Simulation summary

Within LAK on r2SCAN geometries, an In atom (bonded to 5 O; 2.97 Å from the defect) at an O vacancy (charge 0; the missing O was bonded to 1 In and 2 Zn; nearest metals In at 1.2 Å, Zn at 2.3 Å, Zn at 2.4 Å, In at 3.0 Å and Zn at 3.1 Å) in In-Ga-Zn oxide (amorphous, 2:1:3 metal atomic ratio) (remark: such values missed their lab check, which had only other elements; a learned potential made the glass; includes a lasting rearrangement of the glass) is found to have a ¹¹⁵In NMR quadrupolar coupling parameter C_Q of -253 MHz. A metal with a share of the trapped electrons at an O vacancy holding one H (charge -1; with two electrons trapped on metals) in indium gallium oxide (amorphous, 2 In per 1 Ga) was studied in HSE06 on r2SCAN geometries (remark: such values missed their lab check, which had only other elements; a learned potential made the glass; some sites may ionize in a larger cell; most sites are probably less stable than at charge +1), where its site-averaged magnitude of C_Q for ¹¹⁵In (5 sites with In in that position) equals 322 MHz, its smallest absolute ¹¹⁵In quadrupole coupling constant C_Q among 5 sites where the atom is In equals 147 MHz, its largest ¹¹⁵In NMR quadrupolar coupling magnitude C_Q among 5 sites where the atom in question is indium equals 461 MHz and its spread (1 s.d.) in the absolute value of the nuclear quadrupole coupling constant C_Q of ¹¹⁵In among 5 sites where the atom is indium equals 115 MHz. Within B2GP-PLYP-D3(BJ)//ωB97X-D3(BJ), the gas-phase dissociative electron attachment e⁻ + GaHMe → GaMe + H⁻ (remark: not checked against measurements) is found to have a thermochemical threshold Eth(0 K) of 1.03 eV. a two-atom system of uncharged Pb and Bi in free space (lowest electronic state found, relative to the separate atoms) was studied in scalar-relativistic ωB97M-V (remark: not checked against measurements; lacks spin-orbit coupling, which matters here), where its pair potential V(r) at r = 1.2 Å equals 188.1 eV, its pair potential V(r) at r = 1.3 Å equals 122.2 eV, its pair potential V(r) at r = 1.4 Å equals 79.93 eV, its pair potential V(r) at r = 1.5 Å equals 52.38 eV, its pair potential V(r) at r = 1.6 Å equals 34.22 eV and its pair potential V(r) at r = 1.8 Å equals 13.95 eV.